zinc-blende InP [F-43m], N on P's site next to O on P's site, charge 0, spin 1/2, about Cs symmetry, nucleus: P with 4 In at 2.55 to 2.63 Å, 2.63 Å from the atom with the most spin, mean of 2 alike by PBEsol on HSE06 geometries (remark: the isotropic part lacks core polarization; in a test radical the isotropic part was over 25% off the all-electron value) -> ³¹P Fermi contact hyperfine constant 135 MHz, axial hyperfine parameter b of phosphorus-31 (with A∥ = a + 2b) 18.6 MHz
zircon-type hafnium orthosilicate, P–Ti complex (P_Si–Ti_Hf), charge -2, spin 1/2, about C1 symmetry, nucleus: P with 3 O at 1.56 to 1.59 Å and 1 Si at 2.30 Å, part of the defect, 2.95 Å from the atom with the most spin by r2SCAN on HSE06 geometries (remark: the isotropic part lacks core polarization) -> ³¹P Fermi contact hyperfine constant 1.39 MHz, axial hyperfine parameter b of phosphorus-31 (with A∥ = a + 2b) 1.10 MHz
zinc-blende GaP [F-43m], N on P's site next to a vacancy of Ga, charge -2, spin 1/2, about C1 symmetry, nucleus: P with 3 Ga at 2.33 to 2.37 Å, 3.44 Å from the atom with the most spin by DD-PBE0 on HSE06 geometries (remark: the isotropic part lacks core polarization) -> ³¹P Fermi contact hyperfine constant 408 MHz, axial hyperfine parameter b of phosphorus-31 (with A∥ = a + 2b) 87.0 MHz
gallium(III) nitride, B–P complex (B_Ga–P_N), charge +1, spin 1/2, about Cs symmetry, nucleus: P with 1 B at 2.15 Å and 3 Ga at 2.25 to 2.26 Å, part of the defect and with the most spin by DD-PBE0 on HSE06 geometries (remark: this charge is never the stable one; the isotropic part lacks core polarization) -> ³¹P Fermi contact hyperfine constant 175 MHz, axial hyperfine parameter b of phosphorus-31 (with A∥ = a + 2b) 149 MHz
4H-SiC [P63mc], P on C's site next to Ti on Si's site, 4H polytype, charge 0, spin 1/2, on the quasi-cubic site of C and the quasi-cubic site of Si, about Cs symmetry, nucleus: P with 3 Si at 2.15 to 2.16 Å and 1 Ti at 2.36 Å, part of the defect, 2.36 Å from the atom with the most spin by PBEsol on HSE06 geometries (remark: not fully relaxed; the isotropic part lacks core polarization; in a test radical the isotropic part was over 25% off the all-electron value) -> ³¹P Fermi contact hyperfine constant -46.1 MHz, axial hyperfine parameter b of phosphorus-31 (with A∥ = a + 2b) 0.19 MHz